First-principles data

[vdW-DF2] monoclinic Al4 As2 In1 Sb3 (space group No. 8) (remark: doubtful: it includes the strain energy of another functional's geometry): formation energy referenced to the Cm phases of In5As2Sb3 and Al5As2Sb3 = 7.373 meV atom⁻¹